compound, case, method, remark, result
reduced-density amorphous InGaZnO₄ (ρ = 4.75 g cm⁻³), "Zn atom (bonded to 4 O; 3.73 Å from the defect) at an O vacancy holding one H (charge +1; as H on metal; the missing O was bonded to 1 In, 1 Ga and 1 Zn; nearest metals Zn at 1.8 Å, Ga at 2.2 Å, In at 2.2 Å, Ga at 3.2 Å and Zn at 3.7 Å)", LAK on r²SCAN geometries, such values missed their lab check; a learned potential made the glass, C_Q (e²qQ/h) of ⁶⁷Zn -18.0 MHz
"dehydrated a-SiO₂ (strained, exposed Si sites, 1.4 free OH nm⁻²)", "Cl atom (in Cl5Ta; bonded to Ta, and to Si of the surface) of reacted TaCl5 (inserted into a surface Si-O bond), at a coverage of 0.69/nm²", r²SCAN+rVV10, "one small patch, and a learned potential made the glass; the surface is metastable, as it has a lower form; other products may be lower", Cl-Ta bond distance 2.74 Å; Cl–Si bond length to the surface 2.08 Å; Δz above the uppermost heavy atom of the adsorbate-free surface 0.7 Å